First-principles data

## Cu2GaInTe4 (I-42m, tetragonal), n-type carriers
HSE06 with spin–orbit coupling results
Seebeck coefficient at 600 K (doping 1e+18 per cm³): -444 μV/K
Seebeck coefficient at 600 K (doping 1e+19 per cm³): -252 μV/K
Seebeck coefficient at 600 K (doping 1e+20 per cm³): -97 μV/K

## CGa3N3Si (Pm, monoclinic), 600 K
r²SCAN results
lattice thermal conductivity within one 100 nm grain (a): 15 W/(m K)
lattice thermal conductivity within one 100 nm grain (b): 26 W/(m K)
lattice thermal conductivity within one 100 nm grain (c): 17 W/(m K)

## BaSrS2 (P4/nmm)
r²SCAN+rVV10 results
vibrational free energy (50 K): 26 meV/atom
vibrational free energy (100 K): 22 meV/atom
vibrational free energy (200 K): 0.0 meV/atom
vibrational free energy (298 K): -33 meV/atom
vibrational free energy (600 K): -177 meV/atom
vibrational free energy (1000 K): -429 meV/atom

## Nd2O2Te (I4/mmm, tetragonal), 600 K
r²SCAN results
median speed (heat carriers along the worst direction): 1.8 km/s
median lifetime (heat carriers along the worst direction): 6.2 ps

## AgMgO4P (I-4, tetragonal)
r²SCAN results
isochoric specific heat at 298 K: 0.531 J/(g K)

## orthorhombic O4Pr2SiTe, 600 K
r²SCAN results
frequency below which heat is carried (50%): 58 cm-1
frequency below which heat is carried (90%): 250 cm-1

## As2K2Pd (Cmcm, orthorhombic)
r²SCAN with spin–orbit coupling results
remark: The undoped crystal's own electrons and holes change the coefficient by 10 μV/K or more up to 10¹⁸ per cm³ at 600 K and up to 10¹⁹ at 900 K, and the second set's often at heavier doping and lower temperature too. Those values hang on the gap, and on giving electrons and holes the same relaxation time. r2SCAN usually makes a gap too narrow. HSE06 gives these bands a gap of 1.53 eV
undoped Seebeck coefficient (a, 600 K): -876 μV/K
undoped Seebeck coefficient (a, 900 K): -640 μV/K
undoped Seebeck coefficient (b, 600 K): -369 μV/K
undoped Seebeck coefficient (b, 900 K): -372 μV/K
undoped Seebeck coefficient (c, 600 K): 748 μV/K
undoped Seebeck coefficient (c, 900 K): 522 μV/K

## C2MnO6Zn (R-3, rhombohedral), 300 K
r²SCAN+U results
lattice thermal conductivity: 5.4 W/(m K)
isotopically pure lattice thermal conductivity: 5.4 W/(m K)
lattice thermal conductivity in 100 nm grains: 4.2 W/(m K)
lattice thermal diffusivity: 2.0 mm²/s
isochoric heat capacity: 2.65 MJ/(m³ K)
heat capacity weighted anharmonic linewidth percent of frequency: 2.1

## AlNbO6Sr2 (Fm-3m, cubic), n-type carriers
r²SCAN with spin–orbit coupling results
Seebeck coefficient at 300 K (doping 1e+18 per cm³): -626 μV/K
Seebeck coefficient at 300 K (doping 1e+19 per cm³): -429 μV/K
Seebeck coefficient at 300 K (doping 1e+20 per cm³): -242 μV/K
Seebeck coefficient at 300 K (doping 1e+21 per cm³): -105 μV/K

## C12H16AgBF4N4O2 (P-4, tetragonal)
r²SCAN+rVV10 and r²SCAN results
elastic constant (C11): 19.8 GPa
elastic constant (C12): 11.4 GPa
elastic constant (C13): 14.1 GPa
elastic constant (C33): 19.3 GPa
elastic constant (C44): 10.0 GPa
elastic constant (C66): 6.1 GPa

## ZrPdGe (Pnma), electrons
HSE06 with spin–orbit coupling results
highest power factor over relaxation time (300 K): 2.9 ×10¹⁰ W/(m K² s)
highest power factor over relaxation time (600 K): 12 ×10¹⁰ W/(m K² s)
highest power factor over relaxation time (900 K): 24 ×10¹⁰ W/(m K² s)

## Ag4Ge2HgS7 (Cc, monoclinic), n-type carriers
HSE06 with spin–orbit coupling results
Seebeck coefficient at 600 K (doping 1e+18 per cm³): -377 μV/K
Seebeck coefficient at 600 K (doping 1e+19 per cm³): -190 μV/K
Seebeck coefficient at 600 K (doping 1e+20 per cm³): -62 μV/K